First-principles data

formula	case	method	Mayer bond index of the additional F–Si bond joining the two reactants	Hirshfeld charge of the first reactant fragment [e]	net spin population (α − β) on the first reactant moiety
intermediate in the gas-phase exchange of ligands between PtF₆ and SiH₂I₂ to give PtF₅I and SiH₂FI	triplet, whose only reacting bonds are the old Pt-F and the new Si-F	ωB97X-D3(BJ)	0.13	-0.64	0.39